First-principles data

formula	symmetry	case	functional	remark	result
C54 TiSi2	Fddd	Cd_Ti	RPBE	not checked against measurements	lowest principal value of the elastic dipole (positive if it expands the crystal) 4.8 eV; middle principal value of the elastic dipole (positive if it expands the crystal) 9.0 eV; highest principal value of the elastic dipole (positive if it expands the crystal) 10.8 eV
Au2InGa2	P63/mmc	r2SCAN structure	DFT-r2SCAN	-	product ρλ of resistivity and mean free path (constant mean free path, along a) 10.3 ×10⁻¹⁶ Ω m²; product ρλ of resistivity and mean free path (constant mean free path, along c) 19.5 ×10⁻¹⁶ Ω m²; product ρλ of resistivity and mean free path (constant mean free path, from the conductivity's mean over directions) 12.3 ×10⁻¹⁶ Ω m²
gas-phase dissociative ionization e⁻ + InHEt2 → InEt2 + H⁺ + 2 e⁻	-	-	CCSD(T)//ωB97X-D3(BJ)	not checked against measurements	thermochemical threshold energy at 0 K 16.59 eV
bixbyite In2O3	Ia-3	Zn on In's site, C2-symmetric In site, charge -1, no free-carrier scattering	r2SCAN + T-matrix and Boltzmann transport	this method missed its lab check on dopants that give free carriers; the defect's scattering is probably a little low	lattice thermal conductivity at 300 K (1e17 defects/cm³) 13.4 W/(m K); lattice thermal conductivity at 300 K (1e18 defects/cm³) 13.4 W/(m K); lattice thermal conductivity at 300 K (1e19 defects/cm³) 13.4 W/(m K); lattice thermal conductivity at 300 K (1e20 defects/cm³) 12.8 W/(m K); lattice thermal conductivity at 300 K (1e21 defects/cm³) 9.97 W/(m K)
gas-phase reaction Al(CH2CHCH2)(CH3)2 → Al(CH2CHCH)(CH3) + CH4	-	-	CCSD(T)//PBE0-D3(BJ)	the same calculation in ωB97M-V missed its lab check on main-group barriers	activation enthalpy at 298 K (one step) 206.0 kJ/mol
clean (110) facet of W	-	MoCl5 adsorbed on a full inhibitor layer of (dimethylamino)dimethyl(octyl)silane (bound by SiMe2(nOct)(NMe2) → SiC11H26N* + CH3*; 1.3 per nm²), 1.48 nm² cell	transition-state theory on r2SCAN+rVV10	not checked against measurements; the inhibitors move aside, over an unknown barrier; with estimated vibrations	Arrhenius activation energy of molecular desorption (400 °C) 5.88 eV; log10 of the prefactor of molecular desorption in s⁻¹ (400 °C) 18.7; log10 of the rate constant of molecular desorption in s⁻¹ (250 °C) -38.0; log10 of the rate constant of molecular desorption in s⁻¹ (400 °C) -25.4; log10 of the rate constant of molecular desorption in s⁻¹ (550 °C) -17.4
Si4O5N2/Si(001) interface with a nearby nitrogen vacancy	-	1.7 Å into the amorphous Si4O5N2 from interface 1, at a site bonded to 3 Si, Fermi level at the VBM of Si, against N2 molecules	DFT-HSE06	one site in one model; not converged with the cell's size; not checked against measurements	formation energy (charge -1) 5.11 eV
vacancy of B beside an adatom of H in free-standing monolayer h-BN	-	-	r2SCAN+rVV10	not checked against measurements	formation energy when neutral (from H2 gas and α-B) 7.30 eV
orthorhombic ZrMoGe	Pnma	r2SCAN structure, axes b < a < c	DFT-PBEsol	-	mean Fermi velocity 3.77 ×10⁵ m/s
amorphous 5:1:3 indium-gallium-zinc oxide	-	O atom (bonded to 3 In; to 3 In and 1 Zn without the defect; 2.15 Å from the defect) at interstitial H (charge -1; as a hydroxyl; nearest metals Zn at 2.6 Å, In at 2.6 Å, Zn at 3.0 Å, In at 3.0 Å and In at 3.2 Å)	DFT-r2SCAN	such values missed their lab check; a learned potential made the glass; it may ionize in a larger cell; metals trap two of the electrons, and in HSE06 such forms are almost never as stable as charge +1; includes a lasting rearrangement of the glass	quadrupole coupling C_Q of ¹⁷O 3.50 MHz; field-gradient asymmetry η 0.79
polar o-phase (Pca21) HfO2 (001) film with 6 layers of metal ions and vacuum on both sides	-	polar axis c, 1×2 cell, with 2 × (OH⁻ added on the positive face and H⁺ added on the negative face), doped with 2 In for Hf and 1 O vacancy per 52 Å² cell, dopants in the outermost cation layer at the polarization's negative face	r2SCAN+rVV10	not checked against measurements; sensitive to the arrangement of H	change on doping in the vacuum-level step (polarization's positive face minus polarization's negative face) -0.08 eV
second intermediate along the reaction coordinate for Si–N cleavage by OH⁻ in water (SiCN modeled as a Si(NH2)3-NHCH3 cluster)	-	3 further explicit waters, etchant at 1 mol/L, associative path; at this point: adduct	ωB97M-V/SMD//B3LYP-D4	-	Si-N Wiberg bond order (bond to the leaving group) 0.38; intrinsic atomic orbital charge on the central Si 1.71 e; intrinsic atomic orbital charge on the leaving N -0.64 e; Si-O Wiberg bond order (new bond) 0.58
H-transfer step from adsorbed CH3NCH to the Cu(111) surface, CH3NCH* → CH3NC* + H*	-	-	rev-vdW-DF2	not checked against measurements	reaction energy (each species adsorbed separately) 0.08 eV
planar-constrained hexagonal h-AlN with 16.7% of the cations replaced by Sc	-	clamped to the wurtzite phase's (0001) plane at +3% biaxial strain, one quasi-random Al40Sc8N48 cell	r2SCAN+rVV10	not checked against measurements	lattice constant a 3.275 Å; lattice constant c 4.310 Å
gas-phase dissociative electron attachment e⁻ + GaMe3 → GaMe2 + CH3⁻	-	-	CCSD(T)//ωB97X-D3(BJ)	not checked against measurements	thermochemical threshold energy at 0 K 3.21 eV
bond scission in a free Ni(CO)3(PH3) molecule to form Ni(CO)3 and PH3	-	-	PBE0-D3(BJ)//ωB97X-D3(BJ)	not checked against measurements	bond dissociation energy at 0 K 0.98 eV